Calculated properties

Q: What does r2SCAN meta-GGA give for CdHgS2 [No. 156] ((1,1) superlattice) (remark: doubtful)?
A: The lattice thermal conductivity κL along c at room temperature is 1.572 W/m-K.